First-principles data

When niobium replacing germanium in tetragonal ordered Ge0.25Si0.75 (P-4m2) (an ordered alloy) is calculated with HSE06 (remark: this method missed its lab check), the maximum stable charge state is 1 e and the minimum stable charge q_min is -1 e.
When magnesium replacing beryllium in wurtzite beryllium oxide (P6_3mc) is calculated with r2SCAN with HSE06 band edges (remark: a further charge may be stable; the carriers may be the host's own), the maximum stable charge state is 0.00 e and the minimum stable charge q_min is -2 e.
When C on N's site in wurtzite GaN (P63mc) is calculated with r2SCAN with HSE06 band edges (remark: this method missed its lab check), the maximum stable charge state is 0.00 e and the minimum stable charge q_min is -1 e.
We ran DD-RSH-CAM on Ti on Ga's site in zinc-blende GaSb (F-43m) (remark: this method missed its lab check) and found that its maximum stable charge state is 0.00 e and its minimum stable charge q_min is -1 e.
We ran HSE06 on tin replacing silicon in FeSi-type ruthenium monosilicide (remark: a further charge may be stable; this method missed its lab check) and found that its maximum stable charge state is 0.00 e.
When a molybdenum interstitial defect in cubic dysprosia (Ia-3) is calculated with DD-RSH-CAM (remark: a lower state may be missing; a further charge may be stable; this method missed its lab check), the maximum stable charge state is 6 e and the minimum stable charge q_min is 0.00 e.
We ran DD-RSH-CAM on rhenium replacing gallium in rhombohedral indium gallium zinc oxide (R3m) (remark: a further charge may be stable) and found that its maximum stable charge state is 4 e and its minimum stable charge q_min is 0.00 e.
When Be on Ga's site in CuAu-ordered GaAlAs2 (P-4m2) (an ordered alloy) is calculated with HSE06 (remark: not checked against measurements), the maximum stable charge state is 0.00 e and the minimum stable charge q_min is -1 e.
When vanadium replacing carbon in 3C-silicon carbide (F-43m) is calculated with DD-RSH-CAM (remark: a further charge may be stable; this method missed its lab check), the maximum stable charge state is 3 e and the minimum stable charge q_min is 0.00 e.
We ran HSE06 on O on Ge's site in zinc-blende GeSi (F-43m) (remark: a further charge may be stable) and found that its maximum stable charge state is 0.00 e and its minimum stable charge q_min is -1 e.
When an arsenic interstitial defect in beta-silicon nitride is calculated with HSE06 (remark: a lower state may be missing; a charge may not be stable; a further charge may be stable; the carriers may be the host's own; this method missed its lab check), the maximum stable charge state is 3 e.
When Ru on Ga's site in zinc-blende GaP (F-43m) is calculated with DD-RSH-CAM, the maximum stable charge state is 1 e.
We ran r2SCAN with HSE06 band edges on a sodium interstitial defect in orthorhombic zirconium dioxide (Pca2_1) (remark: the carriers may be the host's own; a lower state may be missing; a further charge may be stable) and found that its maximum stable charge state is 1 e and its minimum stable charge q_min is 0.00 e.
We ran HSE06 on hafnium replacing calcium in fluorite calcium fluoride (remark: a further charge may be stable) and found that its maximum stable charge state is 2 e and its minimum stable charge q_min is -2 e.
When a manganese interstitial defect in beta-gallium(III) oxide is calculated with DD-RSH-CAM (remark: a lower state may be missing; the carriers may be the host's own; a charge may not be stable; a further charge may be stable; this method missed its lab check), the maximum stable charge state is 6 e.
When gallium replacing tin in α-tin monoxide is calculated with HSE06 (remark: this method missed its lab check), the maximum stable charge state is 0.00 e and the minimum stable charge q_min is -1 e.